First-principles data

formula, case, theory, remark, harmonic wavenumber (intensity-weighted mean) [cm-1]
Q³ α-cristobalite SiO2(101) surface (4.9 SiOH nm⁻²), "band of the Si-O stretch of OH bonded to Si (the lower in wavenumber of 2 such; 2 modes per cell) at the reacting site after the step O-Ru(C5H5)(CO)2* + H2O → O-Ru(OH)(CO)2* + CpH (earlier: RuCpEt(CO)2 binds at O-H and loses Et as C2H6), 1.6 nm² cell", DFT (PBEsol), such values missed their lab check in r2SCAN+rVV10; the product may have lower forms, 906